DFT-r2SCAN predicts that a (010) slab of C1 Sb1 Ti3 in Cmcm, no. 63 has a surface formation energy of 1.40 J m⁻².
DFT-r2SCAN predicts that I1 O4 P1 Sr2 in P21/c, no. 14 has a V/N of 20.0 Å³/atom.
DFT-r2SCAN predicts that Ag1 Ga1 Se3 Zn1 in C2221, no. 20 has a bulk modulus K of 60 GPa.
DFT-r2SCAN gives Ru3 W1 in P-6m2, no. 187 a magnetization M of 0.00 μB/atom.
DFT-r2SCAN gives CuIrO4 in Cmmm a Wulff shape elongation of 1.15, a flatness of the Wulff polyhedron of 1.66, an area fraction of the dominant facet family in the Wulff shape of 42 %, a weighted surface energy γ̄ (Wulff shape) of 0.952 J m⁻² and a formation energy E_f of 5 nm NPs of -0.655 eV/atom.
r2SCAN+rVV10 gives Bi2 In1 O6 in P321, no. 150 a V/N of 13.6 Å³/atom.
r2SCAN+rVV10 gives PdAg7 in Fm-3m a calculated bandgap energy of 0.00 eV.
DFT-r2SCAN gives cubic antiperovskite Mg3SbN an elastic shear modulus of 68 GPa and a modulus of elasticity of 162 GPa.
DFT-r2SCAN gives a (10-3) slab of Ca4 Nb2 O9 in P21/c, no. 14 an ionization potential (IP) of 5.94 eV.
G0W0 from r2SCAN gives ZnSnAsP in I212121 a calculated G0W0 band gap of 1.20 eV.
r2SCAN+rVV10 gives Co1 Ga3 Ge1 Ho1 in I4/mmm, no. 139 a V/N of 16.4 Å³/atom.
G0W0 from r2SCAN gives rock-salt calcium monoselenide in Fm-3m, no. 225 a calculated direct–fundamental quasiparticle gap difference (G₀W₀, electron–hole interaction neglected) of 1.02 eV.